optB86b-vdW on r²SCAN geometries gives Y incorporated on the Al sublattice (Y(Al)) in IrAl (Pm-3m) (remark: not checked against measurements) a solution energy of Y relative to bulk Y and bulk Al of 1.35 eV.